Task: estimate the PBEsol result for CuIn2SnBi [P3m1, #156].
Answer: lowest ω_opt(Γ) (< 0 if imaginary) 51.93 cm-1

Task: estimate the PBEsol result for TiNb4 [R-3m, #166].
Answer: lowest ω_opt(Γ) (< 0 if imaginary) 127.3 cm-1, phonon contribution to the basal-plane electrical resistivity at 300 K 46.35 μΩ-cm, ρph(300 K) along c 50.61 μΩ-cm, total EPC strength λ 1.494 and 300 K electron mean free path 1.508 nm

Q: What does PET-OMAD-S (machine-learned potential) give for Tl2Ga2AlAs5 [R3m, #160] (lattice fixed to that of Tl2Ga2AlSb5)?
A: The lowest ω_opt(Γ) (< 0 if imaginary) is 25.79 cm-1.

Q: What does r²SCAN give for AgSc2AsSe2 [I-4m2] (+3% uniaxial strain along [100], other dimensions held)?
A: The lowest ω_opt(Γ) (< 0 if imaginary) is 34.48 cm-1, the average high-frequency dielectric constant is 6.788 and the directionally averaged long-wavelength refractive index is 2.605.